Calculations on a (100) slab of orthorhombic PdSi (palladium monosilicide) (space group Pnma) (MnP-type structure, axes b < a < c, 16.7 Å slab, a corrugated cut whose sides interlock by 0.03 Å, with Pd outermost on both sides, reconstructed in a cell of 6.13 × 6.91 Å, for the Pd atom 0.85 Å below the outermost atom) with DFT-r2SCAN yield a Bader charge of -0.45 e and a shortest Pd-Si distance of 2.438 Å.
With DFT-r2SCAN, we obtain for the (100) surface of BeSe (space group F-43m) (18.1 Å slab, with a stepped cut in a cell of 5.17 × 5.17 Å, for the Be atom 1.46 Å below the outermost atom) (remark: may depend on the slab's thickness) a Bader charge of 1.61 e and a shortest Be-Se distance of 2.248 Å.
With DFT-r2SCAN, we obtain for the (01-12) surface of WC (space group P-6m2) (WC-type structure, 16.1 Å slab, with a stepped cut in a cell of 5.79 × 5.82 Å, on one of the slab's two faces, for the C atom 0.56 Å below the outermost atom) (remark: r2SCAN probably overstates the clean faces' magnetism) a Bader charge of -1.40 e and a shortest C-W distance of 2.06 Å.
With DFT-r2SCAN, we obtain for a (210) slab of cubic TiC (titanium carbide) (space group Fm-3m) (15.5 Å thick slab, stepped cleavage, 4.33 × 9.68 Å surface cell, C atom 0.77 Å below the topmost atom on one of the two surfaces) (remark: may depend on the slab's thickness) a Bader charge of -0.80 e and a shortest C-C distance of 1.369 Å.
With DFT-r2SCAN, we obtain for a (111) slab of cubic TiN (titanium nitride) (space group Fm-3m) (step-cut slab, t = 17.1 Å, 2D cell parameters 5.98 Å, 5.98 Å and 60°, on one side, Ti at 1.93 Å inward of the atom nearest the vacuum) (remark: r2SCAN probably overstates the clean faces' magnetism) a Bader charge of 1.93 e and a shortest Ti-N distance of 2.097 Å.
With DFT-r2SCAN, we obtain for a (0001) slab of hexagonal AlN (aluminum nitride) (space group P6_3mc) (wurtzite phase, slab thickness 19.9 Å, stepped cut, in-plane cell vectors of 6.21 and 6.21 Å at 60° to each other, N at a depth of 0.46 Å from the outermost atom on one face) (remark: may depend on the slab's thickness) a Bader charge of -2.41 e and a shortest N-Al distance of 1.799 Å.